DFT results

compound	symmetry	functional	λ at the reflectance dip [nm]	reflectance at the dip [%]
MgAg9Zn2	P4/mmm	r²SCAN	400	45
cubic Bi1 Pd2 Sc1	Fm-3m	r²SCAN	460	37
hexagonal Ge1 P2 Zr6	P-62m	r²SCAN	410	34
monoclinic Ag1 Te5 Y6	C2/m	r2SCAN+rVV10	460	21
orthorhombic Ag1 Au1 Ca1 Ga2	Imm2	r²SCAN	720	59
tetragonal C1 Cr1 Sr1	P4/nmm	r2SCAN+rVV10	430	23
tetragonal ordered AgIn0.5Al0.5	P4/mmm	r²SCAN	440	69
tetragonal Ag1 Ge3 Ir4 La2	P-4m2	r²SCAN	520	47
CaNi2Ga2B	P4/mmm	r²SCAN	440	41
rhombohedral Ag2 Sc1 Zn9	R-3m	r²SCAN	550	58
rhombohedral Cr2Se3	-	r²SCAN	650	34
hexagonal Gd2 In1	P6_3/mmc	r²SCAN	530	42
tetragonal As2 Sn1 Sr2	P4/mbm	r2SCAN+rVV10	400	36
tetragonal Ag1 Hf1 Pd1 Zr1	P4mm	r²SCAN	580	49
hexagonal Ni2 P2 Sr1 Y1	P6_3/mmc	r²SCAN	410	22
cubic Ba2 O6 Sc1 Sn1	Fm-3m	r²SCAN	670	3
orthorhombic C1 Ca2 Ga1 Ni2	Immm	r²SCAN	450	42
Li15Ge4	I-43d	r²SCAN	420	38
trigonal Ga3 Y2 Zn1	P3m1	r²SCAN	720	48
tetragonal C1 Sb2 Sc4	I4/mmm	r²SCAN	740	30
BaCaAu4In2	R-3m	r²SCAN	420	35
KUS2	R-3m	r2SCAN+rVV10	570	8
rhombohedral Mg1 Ru2 Y4 Zn1	R-3m	r²SCAN	420	43
rhombohedral Ir1 La2 Sr1	R-3m	r²SCAN	430	29